Task: estimate the HSE06 result for ZrAsS(100) surface (space group Immm, No. 71) (3.6 Å thick) (remark: doubtful: it includes the strain energy of another functional's geometry).
Answer: surface energy 0.94 J/m2